Relaxed structures from a DFT study of the reaction O-H* + SnCl4 → O-SnCl3* + HCl (first ligand exchange) on α-cristobalite SiO2(101) with 4.9 single silanols per nm²

They can include metastable forms, forms that only their symmetry keeps from distorting, and reference structures, such as a clean host or a free molecule. Many lattices were held, and may come from another functional. Learned potentials proposed many of the starting structures, and made any amorphous part.

A slab (4 Cl, 16 H, 64 O, 32 Si and 1 Sn atoms), relaxed in r2SCAN+rVV10 with the first 40 atoms held:
117
Lattice="12.8567 0 0 -2.0524 12.6918 0 0 0 25" pbc="T T F"
H 7.08 2.814 6
H 3.353 5.987 6
H -0.375 9.16 6
H 8.755 12.333 6
H 1.73 0.184 6.474
H 10.859 3.357 6.474
H 7.132 6.53 6.474
H 3.405 9.703 6.474
O 5.86 1.102 7.332
O 2.133 4.275 7.332
O 11.262 7.448 7.332
O 7.535 10.621 7.332
Si 6.589 2.542 7.355
Si 2.862 5.715 7.355
Si -0.866 8.888 7.355
Si 8.264 12.061 7.355
Si 2.254 0.294 7.843
O 9.266 0.518 7.774
Si 11.383 3.467 7.843
O 5.539 3.691 7.774
Si 7.656 6.64 7.843
O 1.812 6.864 7.774
Si 3.929 9.813 7.843
O 10.942 10.037 7.774
O 0 2.816 7.898
O 9.129 5.989 7.898
O 5.402 9.162 7.898
O 1.675 12.335 7.898
Si 5.232 0.017 8.345
O 2.383 1.84 8.29
Si 1.505 3.19 8.345
O 11.512 5.013 8.29
Si 10.634 6.363 8.345
O 7.785 8.186 8.29
Si 6.907 9.536 8.345
O 4.058 11.358 8.29
O 7.806 2.577 8.414
O 4.078 5.75 8.414
O 0.351 8.923 8.414
O 9.48 12.096 8.414
Si 9.106 1.722 8.839
Si 5.377 4.889 8.847
Si 10.777 11.239 8.847
O 10.41 2.674 8.866
O 6.678 5.849 8.865
Si 1.651 8.064 8.857
O 2.953 9.022 8.867
O -0.771 12.189 8.868
O 5.262 0.625 9.847
O 1.566 3.833 9.822
O 10.656 7.015 9.821
O 6.913 10.169 9.834
O 8.901 1.126 10.323
O 5.191 4.256 10.319
O 10.549 10.668 10.339
O 1.469 7.496 10.36
O 0.159 2.133 11.21
Si 4.638 0.37 11.313
Si 0.933 3.555 11.276
O 9.257 5.345 11.259
Si 10.035 6.763 11.29
O 5.514 8.506 11.308
Si 6.315 9.908 11.308
O 1.831 11.631 11.299
O -0.101 4.74 11.627
O 3.624 1.563 11.692
O 9.022 7.962 11.666
O 5.297 11.112 11.7
Si 9.496 1.356 11.806
Si 5.747 4.465 11.825
Si -1.754 10.842 11.847
Si 1.98 7.651 11.891
O 10.946 0.674 11.958
O 7.216 3.821 12.008
O -0.293 10.164 11.968
O 5.877 6.037 12.144
O 3.459 7.031 12.08
O 9.646 2.915 12.173
Si 12.472 1.079 12.312
Si 8.739 4.25 12.338
O 2.083 9.208 12.33
O -1.582 12.4 12.254
O 5.818 0.386 12.436
O 2.098 3.56 12.397
O 11.23 6.761 12.377
Si 5.013 7.378 12.365
O 7.501 9.948 12.4
Si 1.218 10.571 12.36
O 8.464 0.615 12.814
Si 3.429 2.738 12.8
O 4.722 3.712 12.821
Si -0.334 5.872 12.765
O 0.954 6.851 12.85
Si 8.82 9.097 12.812
Si 5.144 12.318 12.756
O 10.095 10.09 12.855
O -0.257 1.809 13.76
O 8.827 4.832 13.844
O 1.307 11.288 13.809
O 5.342 7.854 13.877
H 9.701 5.043 14.198
O -0.687 5.165 14.184
O 3.151 2.131 14.278
H -0.361 4.266 14.317
O 8.651 8.477 14.293
O 5.036 11.738 14.305
H 4.685 8.334 14.402
H 0.212 1.322 14.451
H 7.831 8 14.469
H 3.895 1.811 14.796
H 5.838 11.855 14.826
H 4.176 10.679 14.996
Sn 0.645 11.112 15.617
Cl 3.521 9.698 15.667
Cl -1.488 12.038 15.691
Cl 0.26 8.977 16.357
Cl 1.901 12.551 16.903

A slab (4 Cl, 16 H, 64 O, 32 Si and 1 Sn atoms), relaxed in r2SCAN+rVV10 with the first 40 atoms held:
117
Lattice="12.8567 0 0 -2.0524 12.6918 0 0 0 25" pbc="T T F"
H 7.08 2.814 6
H 3.353 5.987 6
H -0.375 9.16 6
H 8.755 12.333 6
H 1.73 0.184 6.474
H 10.859 3.357 6.474
H 7.132 6.53 6.474
H 3.405 9.703 6.474
O 5.86 1.102 7.332
O 2.133 4.275 7.332
O 11.262 7.448 7.332
O 7.535 10.621 7.332
Si 6.589 2.542 7.355
Si 2.862 5.715 7.355
Si -0.866 8.888 7.355
Si 8.264 12.061 7.355
Si 2.254 0.294 7.843
O 9.266 0.518 7.774
Si 11.383 3.467 7.843
O 5.539 3.691 7.774
Si 7.656 6.64 7.843
O 1.812 6.864 7.774
Si 3.929 9.813 7.843
O 10.942 10.037 7.774
O 0 2.816 7.898
O 9.129 5.989 7.898
O 5.402 9.162 7.898
O 1.675 12.335 7.898
Si 5.232 0.017 8.345
O 2.383 1.84 8.29
Si 1.505 3.19 8.345
O 11.512 5.013 8.29
Si 10.634 6.363 8.345
O 7.785 8.186 8.29
Si 6.907 9.536 8.345
O 4.058 11.358 8.29
O 7.806 2.577 8.414
O 4.078 5.75 8.414
O 0.351 8.923 8.414
O 9.48 12.096 8.414
Si 1.645 8.062 8.845
Si 9.107 1.719 8.857
O 10.41 2.674 8.866
Si 5.378 4.894 8.855
O 6.681 5.848 8.866
O 2.952 9.015 8.871
Si 10.784 11.24 8.852
O -0.77 12.196 8.865
O 5.229 0.649 9.831
O 1.54 3.849 9.813
O 10.659 7.012 9.82
O 6.939 10.152 9.838
O 1.39 7.447 10.316
O 8.92 1.156 10.362
O 5.19 4.34 10.363
O 10.617 10.677 10.356
O 0.121 2.143 11.203
Si 0.869 3.578 11.247
O 9.231 5.336 11.239
Si 4.621 0.416 11.303
Si 10.006 6.761 11.27
O 5.483 8.514 11.283
Si 6.301 9.914 11.3
O 1.84 11.661 11.353
O -0.185 4.75 11.587
O 8.987 7.961 11.619
O 5.295 11.139 11.626
O 3.58 1.594 11.668
Si 1.922 7.606 11.832
Si 9.424 1.361 11.892
Si 5.675 4.537 11.898
Si -1.757 10.887 11.889
O 3.398 6.968 11.963
O 10.903 0.758 12.108
O 7.15 3.929 12.12
O -0.281 10.27 12.125
O 2.069 9.167 12.215
O 9.525 2.925 12.282
O 5.778 6.095 12.325
Si 4.894 7.448 12.346
O -1.625 12.448 12.284
O 5.822 0.484 12.381
Si 12.447 1.134 12.363
O 2.034 3.621 12.367
Si 8.695 4.307 12.379
O 11.182 6.778 12.382
O 7.454 9.909 12.43
Si 1.275 10.556 12.393
Si -0.391 5.868 12.745
Si 3.344 2.765 12.769
O 4.633 3.737 12.843
O 0.916 6.822 12.826
Si 8.804 9.077 12.789
O 10.038 10.122 12.825
Si 5.063 12.277 12.755
O 8.402 0.557 12.858
O -0.198 1.862 13.808
O 8.882 5.007 13.838
O 4.97 8.212 13.782
O 1.553 11.09 13.93
H 2.501 11.23 14.119
H 0.691 1.79 14.188
O 2.94 2.144 14.215
H 9.782 5.009 14.195
O -0.753 5.139 14.153
O 8.692 8.382 14.242
O 4.639 11.581 14.166
H -0.442 4.232 14.275
H 8.537 7.431 14.278
H 5.065 10.752 14.412
H 3.46 1.445 14.624
H 4.598 7.784 14.558
Cl -0.685 9.004 15.092
Cl 2.982 9.542 16.272
Sn 0.762 10.207 16.399
Cl 0.444 12.499 16.481
Cl 0.209 9.577 18.557

A slab (4 Cl, 16 H, 64 O, 32 Si and 1 Sn atoms), relaxed in r2SCAN+rVV10 with the first 40 atoms held:
117
Lattice="12.8567 0 0 -2.0524 12.6918 0 0 0 25" pbc="T T F"
H 7.08 2.814 6
H 3.353 5.987 6
H -0.375 9.16 6
H 8.755 12.333 6
H 1.73 0.184 6.474
H 10.859 3.357 6.474
H 7.132 6.53 6.474
H 3.405 9.703 6.474
O 5.86 1.102 7.332
O 2.133 4.275 7.332
O 11.262 7.448 7.332
O 7.535 10.621 7.332
Si 6.589 2.542 7.355
Si 2.862 5.715 7.355
Si -0.866 8.888 7.355
Si 8.264 12.061 7.355
Si 2.254 0.294 7.843
O 9.266 0.518 7.774
Si 11.383 3.467 7.843
O 5.539 3.691 7.774
Si 7.656 6.64 7.843
O 1.812 6.864 7.774
Si 3.929 9.813 7.843
O 10.942 10.037 7.774
O 0 2.816 7.898
O 9.129 5.989 7.898
O 5.402 9.162 7.898
O 1.675 12.335 7.898
Si 5.232 0.017 8.345
O 2.383 1.84 8.29
Si 1.505 3.19 8.345
O 11.512 5.013 8.29
Si 10.634 6.363 8.345
O 7.785 8.186 8.29
Si 6.907 9.536 8.345
O 4.058 11.358 8.29
O 7.806 2.577 8.414
O 4.078 5.75 8.414
O 0.351 8.923 8.414
O 9.48 12.096 8.414
Si 9.107 1.723 8.838
Si 5.378 4.891 8.85
Si 10.778 11.237 8.849
O 10.41 2.675 8.868
O 6.679 5.849 8.866
Si 1.649 8.064 8.854
O 2.954 9.02 8.867
O -0.772 12.19 8.867
O 5.262 0.642 9.842
O 1.557 3.834 9.821
O 10.655 7.013 9.823
O 6.917 10.164 9.838
O 8.912 1.128 10.328
O 5.197 4.274 10.329
O 1.452 7.484 10.348
O 10.551 10.656 10.335
O 0.169 2.134 11.235
O 1.838 11.614 11.241
Si 4.62 0.362 11.296
Si 0.935 3.559 11.281
O 9.268 5.333 11.259
Si 10.04 6.756 11.291
O 5.541 8.469 11.297
Si 6.336 9.871 11.311
O -0.102 4.742 11.635
O 3.615 1.544 11.713
O 9.019 7.947 11.673
O 5.298 11.063 11.717
Si 9.519 1.355 11.808
Si 5.747 4.461 11.842
Si -1.733 10.828 11.839
Si 1.979 7.642 11.873
O -0.273 10.147 11.941
O 10.964 0.677 11.977
O 7.221 3.824 12.017
O 3.455 7.007 12.032
O 9.642 2.908 12.196
O 5.871 6.027 12.203
O -1.559 12.388 12.228
Si 12.499 1.063 12.332
Si 8.744 4.25 12.347
O 2.105 9.199 12.298
Si 1.238 10.565 12.33
O 5.819 0.366 12.413
O 2.115 3.582 12.383
O 11.232 6.761 12.38
Si 4.994 7.368 12.365
O 7.511 9.931 12.41
Si 5.152 12.32 12.69
O 8.478 0.587 12.805
Si 3.421 2.733 12.813
O 4.732 3.683 12.826
Si -0.33 5.877 12.77
O 0.961 6.852 12.847
Si 8.842 9.087 12.819
O 10.112 10.083 12.847
O 1.357 11.31 13.748
O -0.223 1.743 13.799
O 8.841 4.844 13.849
O 5.253 7.904 13.87
H 9.72 5.032 14.203
O -0.692 5.181 14.192
O 3.093 2.162 14.285
O 8.687 8.477 14.303
O 5.059 11.777 14.306
H 0.344 1.284 14.436
H -0.294 4.324 14.383
H 4.555 8.366 14.357
H 7.912 7.932 14.479
H 3.759 1.735 14.833
H 4.352 11.011 14.789
H 5.867 11.861 14.83
Cl 3.479 9.901 15.568
Sn 1.037 11.103 15.656
Cl -1.111 12.082 15.737
Cl 0.429 9.085 16.595
Cl 4.256 0.128 16.722

A slab (4 Cl, 16 H, 64 O, 32 Si and 1 Sn atoms), relaxed in r2SCAN+rVV10 with the first 40 atoms held:
117
Lattice="12.8567 0 0 -2.0524 12.6918 0 0 0 25" pbc="T T F"
H 7.08 2.814 6
H 3.353 5.987 6
H -0.375 9.16 6
H 8.755 12.333 6
H 1.73 0.184 6.474
H 10.859 3.357 6.474
H 7.132 6.53 6.474
H 3.405 9.703 6.474
O 5.86 1.102 7.332
O 2.133 4.275 7.332
O 11.262 7.448 7.332
O 7.535 10.621 7.332
Si 6.589 2.542 7.355
Si 2.862 5.715 7.355
Si -0.866 8.888 7.355
Si 8.264 12.061 7.355
Si 2.254 0.294 7.843
O 9.266 0.518 7.774
Si 11.383 3.467 7.843
O 5.539 3.691 7.774
Si 7.656 6.64 7.843
O 1.812 6.864 7.774
Si 3.929 9.813 7.843
O 10.942 10.037 7.774
O 0 2.816 7.898
O 9.129 5.989 7.898
O 5.402 9.162 7.898
O 1.675 12.335 7.898
Si 5.232 0.017 8.345
O 2.383 1.84 8.29
Si 1.505 3.19 8.345
O 11.512 5.013 8.29
Si 10.634 6.363 8.345
O 7.785 8.186 8.29
Si 6.907 9.536 8.345
O 4.058 11.358 8.29
O 7.806 2.577 8.414
O 4.078 5.75 8.414
O 0.351 8.923 8.414
O 9.48 12.096 8.414
Si 9.108 1.722 8.842
Si 5.378 4.89 8.847
Si 10.779 11.237 8.849
O 10.41 2.675 8.868
O 6.678 5.85 8.866
Si 1.65 8.064 8.854
O 2.953 9.022 8.867
O -0.772 12.19 8.867
O 5.248 0.646 9.838
O 1.552 3.835 9.819
O 10.664 7.011 9.822
O 6.897 10.181 9.836
O 8.927 1.126 10.335
O 5.197 4.259 10.32
O 1.468 7.479 10.349
O 10.554 10.656 10.335
Si 4.631 0.378 11.303
O 0.206 2.112 11.252
Si 0.944 3.552 11.283
O 9.299 5.314 11.258
Si 10.059 6.743 11.293
O 5.571 8.451 11.281
Si 6.356 9.858 11.32
O 1.879 11.617 11.295
O -0.108 4.72 11.644
O 3.614 1.545 11.731
O 9.03 7.923 11.677
Si 9.536 1.346 11.819
Si 5.768 4.445 11.824
Si -1.71 10.81 11.834
O 5.304 11.016 11.809
Si 2 7.63 11.872
O -0.243 10.141 11.908
O 10.985 0.675 11.986
O 7.24 3.804 11.987
O 3.48 6.998 12.033
O 9.659 2.897 12.213
O 5.9 6.012 12.173
O -1.543 12.364 12.246
Si 12.522 1.044 12.348
Si 8.757 4.238 12.343
Si 5.024 7.351 12.346
O 2.126 9.185 12.304
O 5.865 0.426 12.377
O 2.136 3.608 12.37
O 11.254 6.758 12.378
O 7.55 9.919 12.392
Si 1.255 10.547 12.353
Si 5.161 12.328 12.699
O 8.493 0.576 12.812
Si 3.431 2.752 12.814
O 4.757 3.681 12.822
Si -0.315 5.867 12.773
O 0.985 6.83 12.841
Si 8.868 9.068 12.82
O 10.153 10.045 12.845
O -0.2 1.709 13.821
O 8.818 4.837 13.843
O 5.308 7.899 13.844
O 1.318 11.247 13.794
H 9.684 5.043 14.216
O -0.675 5.188 14.202
O 3.09 2.214 14.292
O 8.702 8.461 14.303
O 4.949 11.81 14.335
H 0.459 1.321 14.417
H -0.285 4.33 14.402
H 4.577 8.223 14.385
H 7.893 7.974 14.493
H 4.484 10.909 14.61
H 3.748 1.781 14.847
H 4.496 12.449 14.944
Cl 3.462 9.729 15.541
Sn 1.345 11.178 15.737
Cl -0.573 12.519 16.051
Cl 4.923 0.271 16.29
Cl 0.595 9.499 17.142

A slab (4 Cl, 16 H, 64 O, 32 Si and 1 Sn atoms), relaxed in r2SCAN+rVV10 with the first 40 atoms held:
117
Lattice="12.8567 0 0 -2.0524 12.6918 0 0 0 25" pbc="T T F"
H 7.08 2.814 6
H 3.353 5.987 6
H -0.375 9.16 6
H 8.755 12.333 6
H 1.73 0.184 6.474
H 10.859 3.357 6.474
H 7.132 6.53 6.474
H 3.405 9.703 6.474
O 5.86 1.102 7.332
O 2.133 4.275 7.332
O 11.262 7.448 7.332
O 7.535 10.621 7.332
Si 6.589 2.542 7.355
Si 2.862 5.715 7.355
Si -0.866 8.888 7.355
Si 8.264 12.061 7.355
Si 2.254 0.294 7.843
O 9.266 0.518 7.774
Si 11.383 3.467 7.843
O 5.539 3.691 7.774
Si 7.656 6.64 7.843
O 1.812 6.864 7.774
Si 3.929 9.813 7.843
O 10.942 10.037 7.774
O 0 2.816 7.898
O 9.129 5.989 7.898
O 5.402 9.162 7.898
O 1.675 12.335 7.898
Si 5.232 0.017 8.345
O 2.383 1.84 8.29
Si 1.505 3.19 8.345
O 11.512 5.013 8.29
Si 10.634 6.363 8.345
O 7.785 8.186 8.29
Si 6.907 9.536 8.345
O 4.058 11.358 8.29
O 7.806 2.577 8.414
O 4.078 5.75 8.414
O 0.351 8.923 8.414
O 9.48 12.096 8.414
Si 1.645 8.063 8.846
Si 9.106 1.719 8.857
O 10.409 2.673 8.866
Si 5.378 4.895 8.857
O 6.682 5.848 8.866
O 2.952 9.016 8.87
Si 10.785 11.238 8.853
O -0.773 12.198 8.865
O 5.232 0.663 9.826
O 1.533 3.843 9.817
O 10.647 7.011 9.821
O 6.95 10.149 9.836
O 1.394 7.461 10.322
O 8.908 1.157 10.362
O 5.183 4.356 10.37
O 10.639 10.651 10.35
O 0.044 2.193 11.213
Si 0.842 3.601 11.249
O 9.198 5.35 11.241
Si 4.583 0.44 11.281
Si 9.976 6.774 11.266
O 5.45 8.529 11.269
Si 6.282 9.922 11.283
O 1.758 11.703 11.285
O 3.569 1.639 11.642
O -0.175 4.811 11.571
O 8.961 7.982 11.604
O 5.279 11.159 11.566
Si 1.896 7.653 11.844
Si 9.386 1.367 11.899
Si 5.647 4.563 11.911
Si 11.076 10.901 11.893
O 3.365 7.01 12.016
O 10.861 0.764 12.136
O 7.119 3.956 12.149
O 2.051 9.226 12.189
O -0.311 10.291 12.209
O -1.656 12.476 12.215
O 9.483 2.932 12.283
O 5.744 6.123 12.336
O 5.764 0.448 12.386
Si 12.408 1.15 12.36
O 1.995 3.616 12.382
Si 8.669 4.323 12.388
O 11.142 6.794 12.386
Si 4.872 7.482 12.357
O 7.413 9.914 12.435
Si 1.251 10.609 12.364
Si -0.412 5.909 12.741
Si 5.028 12.26 12.725
Si 3.32 2.778 12.776
O 0.868 6.9 12.837
Si 8.772 9.089 12.783
O 9.993 10.149 12.814
O 8.346 0.565 12.851
O 4.597 3.768 12.851
O -0.214 1.838 13.818
O 8.877 5.023 13.844
O 4.974 8.274 13.779
O 1.632 11.223 13.863
H 2.598 11.368 13.973
O -0.768 5.165 14.143
O 4.618 11.488 14.104
H 0.669 1.731 14.203
O 2.936 2.125 14.209
H 9.782 5.029 14.188
O 8.668 8.387 14.231
H -0.413 4.279 14.286
H 8.541 7.432 14.268
H 5.008 10.616 14.257
H 4.591 7.869 14.564
H 3.554 1.578 14.711
Cl -1.107 11.341 15.371
Cl 2.013 8.872 15.797
Sn 0.988 10.916 16.227
Cl 4.443 0.089 16.35
Cl 0.515 10.637 18.484

A slab (4 Cl, 16 H, 64 O, 32 Si and 1 Sn atoms), relaxed in r2SCAN+rVV10 with the first 40 atoms held:
117
Lattice="12.8567 0 0 -2.0524 12.6918 0 0 0 25" pbc="T T F"
H 7.08 2.814 6
H 3.353 5.987 6
H -0.375 9.16 6
H 8.755 12.333 6
H 1.73 0.184 6.474
H 10.859 3.357 6.474
H 7.132 6.53 6.474
H 3.405 9.703 6.474
O 5.86 1.102 7.332
O 2.133 4.275 7.332
O 11.262 7.448 7.332
O 7.535 10.621 7.332
Si 6.589 2.542 7.355
Si 2.862 5.715 7.355
Si -0.866 8.888 7.355
Si 8.264 12.061 7.355
Si 2.254 0.294 7.843
O 9.266 0.518 7.774
Si 11.383 3.467 7.843
O 5.539 3.691 7.774
Si 7.656 6.64 7.843
O 1.812 6.864 7.774
Si 3.929 9.813 7.843
O 10.942 10.037 7.774
O 0 2.816 7.898
O 9.129 5.989 7.898
O 5.402 9.162 7.898
O 1.675 12.335 7.898
Si 5.232 0.017 8.345
O 2.383 1.84 8.29
Si 1.505 3.19 8.345
O 11.512 5.013 8.29
Si 10.634 6.363 8.345
O 7.785 8.186 8.29
Si 6.907 9.536 8.345
O 4.058 11.358 8.29
O 7.806 2.577 8.414
O 4.078 5.75 8.414
O 0.351 8.923 8.414
O 9.48 12.096 8.414
Si 1.645 8.062 8.845
Si 9.107 1.719 8.857
O 10.41 2.674 8.866
Si 5.378 4.894 8.856
O 6.681 5.848 8.865
O 2.952 9.016 8.87
Si 10.784 11.24 8.853
O -0.771 12.196 8.865
O 5.23 0.649 9.831
O 1.541 3.849 9.812
O 10.658 7.012 9.82
O 6.939 10.151 9.838
O 1.392 7.448 10.317
O 8.92 1.156 10.362
O 5.19 4.34 10.363
O 10.616 10.677 10.356
O 0.123 2.141 11.203
Si 0.871 3.577 11.247
O 9.227 5.337 11.236
Si 4.621 0.415 11.303
Si 10.004 6.761 11.27
O 5.482 8.517 11.287
Si 6.302 9.916 11.301
O 1.839 11.66 11.348
O -0.186 4.748 11.585
O 8.988 7.962 11.619
O 5.298 11.142 11.624
O 3.58 1.594 11.669
Si 1.921 7.606 11.833
Si 9.424 1.363 11.892
Si 5.674 4.537 11.899
Si -1.757 10.886 11.889
O 3.397 6.969 11.968
O 10.903 0.76 12.108
O 7.149 3.929 12.121
O -0.281 10.268 12.123
O 2.068 9.168 12.217
O 9.525 2.927 12.281
O 5.777 6.095 12.324
Si 4.894 7.448 12.348
O -1.626 12.447 12.284
O 5.821 0.481 12.383
Si 12.448 1.133 12.364
O 2.036 3.622 12.367
Si 8.694 4.308 12.378
O 11.18 6.775 12.381
O 7.456 9.911 12.43
Si 1.274 10.557 12.392
Si -0.392 5.865 12.744
Si 3.344 2.764 12.77
O 4.632 3.737 12.844
O 0.915 6.82 12.824
Si 8.804 9.077 12.791
O 10.04 10.12 12.827
Si 5.065 12.277 12.755
O 8.402 0.56 12.858
O -0.197 1.864 13.808
O 8.882 5.009 13.837
O 4.973 8.208 13.786
O 1.548 11.097 13.927
H 2.495 11.231 14.121
H 0.693 1.796 14.185
O 2.937 2.14 14.216
H 9.783 5.014 14.192
O -0.755 5.135 14.152
O 8.693 8.382 14.243
O 4.646 11.578 14.166
H -0.446 4.227 14.271
H 8.53 7.433 14.28
H 5.07 10.745 14.405
H 3.444 1.425 14.613
H 4.607 7.775 14.562
Cl -0.664 8.973 15.094
Cl 2.981 9.58 16.294
Sn 0.749 10.203 16.415
Cl 0.385 12.488 16.475
Cl 0.194 9.571 18.571

A slab (4 Cl, 16 H, 64 O, 32 Si and 1 Sn atoms), relaxed in r2SCAN+rVV10 with the first 40 atoms held:
117
Lattice="12.8567 0 0 -2.0524 12.6918 0 0 0 25" pbc="T T F"
H 7.08 2.814 6
H 3.353 5.987 6
H -0.375 9.16 6
H 8.755 12.333 6
H 1.73 0.184 6.474
H 10.859 3.357 6.474
H 7.132 6.53 6.474
H 3.405 9.703 6.474
O 5.86 1.102 7.332
O 2.133 4.275 7.332
O 11.262 7.448 7.332
O 7.535 10.621 7.332
Si 6.589 2.542 7.355
Si 2.862 5.715 7.355
Si -0.866 8.888 7.355
Si 8.264 12.061 7.355
Si 2.254 0.295 7.843
O 9.267 0.518 7.774
Si 11.383 3.467 7.843
O 5.539 3.691 7.774
Si 7.656 6.64 7.843
O 1.812 6.864 7.774
Si 3.929 9.813 7.843
O 10.941 10.037 7.774
O 0 2.816 7.898
O 9.129 5.989 7.898
O 5.402 9.162 7.898
O 1.675 12.335 7.898
Si 5.232 0.017 8.345
O 2.383 1.84 8.29
Si 1.505 3.19 8.345
O 11.512 5.013 8.29
Si 10.634 6.363 8.345
O 7.785 8.186 8.29
Si 6.907 9.536 8.345
O 4.058 11.358 8.29
O 7.806 2.577 8.414
O 4.078 5.75 8.414
O 0.351 8.923 8.414
O 9.481 12.096 8.414
Si 9.107 1.719 8.854
O 10.409 2.675 8.866
Si 5.38 4.895 8.856
O 6.683 5.848 8.865
Si 1.65 8.067 8.854
O 2.955 9.021 8.867
Si 10.776 11.237 8.851
O -0.774 12.189 8.867
O 5.233 0.633 9.839
O 1.53 3.826 9.826
O 10.659 7.006 9.823
O 6.957 10.188 9.815
O 10.537 10.653 10.337
O 8.921 1.146 10.356
O 5.193 4.353 10.369
O 1.453 7.503 10.356
O 0.106 2.133 11.243
O 9.233 5.31 11.229
O 5.492 8.486 11.175
Si 6.276 9.904 11.238
Si 4.573 0.393 11.292
Si 0.867 3.564 11.271
Si 9.995 6.741 11.264
O 1.697 11.692 11.28
O -0.164 4.762 11.606
O 8.958 7.93 11.607
O 5.232 11.096 11.56
O 3.603 1.63 11.65
Si 9.41 1.341 11.891
Si 5.674 4.556 11.905
Si 1.928 7.699 11.894
Si 11.043 10.828 11.865
O -0.348 10.177 12.027
O 10.884 0.738 12.129
O 7.145 3.943 12.138
O 3.413 7.106 12.112
O 9.5 2.899 12.297
O 5.786 6.119 12.319
O 2.035 9.258 12.312
O -1.664 12.389 12.257
O 5.762 0.371 12.394
Si 12.438 1.09 12.379
O 2.027 3.602 12.397
Si 8.696 4.296 12.385
O 11.159 6.769 12.387
Si 4.953 7.499 12.351
O 7.414 9.926 12.383
Si 1.164 10.62 12.382
Si -0.385 5.894 12.748
Si 5.046 12.224 12.7
O 8.362 0.521 12.823
Si 3.358 2.768 12.782
O 0.895 6.881 12.833
Si 8.73 9.056 12.754
O 10.002 10.051 12.832
O 4.628 3.768 12.851
O -0.186 1.767 13.841
O 8.926 5.006 13.834
O 5.152 8.3 13.769
O 1.303 11.336 13.827
H 4.888 10.395 14.007
O 4.84 11.367 14.109
H 0.707 1.689 14.207
O 3.002 2.11 14.222
H 9.824 4.946 14.191
O -0.748 5.186 14.168
H 6.03 8.23 14.175
O 8.366 8.339 14.167
H 8.717 7.454 14.326
H -0.328 4.342 14.372
H 3.639 1.509 14.626
H 1.71 10.86 14.564
Cl 6.182 1.261 15.533
Cl 3.108 10.197 16.316
Cl 6.913 11.133 16.314
Sn 4.729 11.884 16.427
Cl 4.569 12.411 18.687

A slab (4 Cl, 16 H, 64 O, 32 Si and 1 Sn atoms), relaxed in r2SCAN+rVV10 with the first 40 atoms held:
117
Lattice="12.8567 0 0 -2.0524 12.6918 0 0 0 25" pbc="T T F"
H 7.08 2.814 6
H 3.353 5.987 6
H -0.375 9.16 6
H 8.755 12.333 6
H 1.73 0.184 6.474
H 10.859 3.357 6.474
H 7.132 6.53 6.474
H 3.405 9.703 6.474
O 5.86 1.102 7.332
O 2.133 4.275 7.332
O 11.262 7.448 7.332
O 7.535 10.621 7.332
Si 6.589 2.542 7.355
Si 2.862 5.715 7.355
Si -0.866 8.888 7.355
Si 8.264 12.061 7.355
Si 2.254 0.295 7.843
O 9.267 0.518 7.774
Si 11.383 3.467 7.843
O 5.539 3.691 7.774
Si 7.656 6.64 7.843
O 1.812 6.864 7.774
Si 3.929 9.813 7.843
O 10.941 10.037 7.774
O 0 2.816 7.898
O 9.129 5.989 7.898
O 5.402 9.162 7.898
O 1.675 12.335 7.898
Si 5.232 0.017 8.345
O 2.383 1.84 8.29
Si 1.505 3.19 8.345
O 11.512 5.013 8.29
Si 10.634 6.363 8.345
O 7.785 8.186 8.29
Si 6.907 9.536 8.345
O 4.058 11.358 8.29
O 7.806 2.577 8.414
O 4.078 5.75 8.414
O 0.351 8.923 8.414
O 9.481 12.096 8.414
Si 1.645 8.066 8.849
Si 9.107 1.72 8.855
O 10.409 2.675 8.866
Si 5.378 4.895 8.858
O 6.683 5.847 8.865
O 2.956 9.014 8.869
Si 10.778 11.238 8.85
O -0.772 12.19 8.866
O 5.242 0.627 9.842
O 1.545 3.831 9.822
O 10.66 7.007 9.822
O 6.973 10.155 9.83
O 1.398 7.493 10.339
O 10.55 10.661 10.337
O 8.924 1.153 10.361
O 5.185 4.368 10.377
O 0.129 2.114 11.211
O 9.244 5.303 11.224
O 5.508 8.473 11.223
Si 4.603 0.361 11.3
Si 0.884 3.546 11.261
Si 10.008 6.734 11.268
Si 6.324 9.874 11.272
O 1.752 11.645 11.281
O -0.159 4.729 11.604
O 8.974 7.918 11.63
O 5.288 11.08 11.581
O 3.614 1.578 11.674
Si 9.427 1.349 11.892
Si 5.665 4.546 11.917
Si 1.907 7.651 11.865
Si 11.069 10.836 11.861
O 3.387 7.017 11.994
O -0.324 10.176 12.011
O 10.902 0.746 12.115
O 7.146 3.948 12.122
O 9.506 2.905 12.306
Si 4.896 7.47 12.334
O 2.043 9.2 12.311
O -1.633 12.396 12.26
O 5.797 0.344 12.396
Si 12.458 1.091 12.363
O 2.044 3.572 12.386
Si 8.695 4.3 12.38
O 5.746 6.099 12.384
O 11.18 6.744 12.381
O 7.448 9.875 12.425
Si 1.195 10.58 12.375
Si 5.089 12.214 12.709
O 8.39 0.527 12.834
Si 3.365 2.73 12.788
Si -0.382 5.853 12.751
O 0.905 6.835 12.837
Si 8.792 9.036 12.8
O 10.029 10.077 12.829
O 4.639 3.724 12.856
O 4.996 8.342 13.719
O -0.172 1.796 13.815
O 8.889 5.02 13.828
O 1.35 11.286 13.825
H 4.978 10.383 14.004
O 4.904 11.353 14.121
H 0.717 1.713 14.19
O 2.993 2.09 14.232
H 9.787 5.013 14.192
O -0.739 5.134 14.165
O 8.652 8.341 14.248
H -0.403 4.24 14.308
H 8.539 7.384 14.277
H 3.618 1.479 14.64
H 4.708 7.953 14.551
H 1.721 10.78 14.56
Cl 6.102 1.192 15.549
Cl 3.222 10.009 16.231
Cl 6.944 11.22 16.396
Sn 4.718 11.823 16.412
Cl 4.384 12.278 18.67
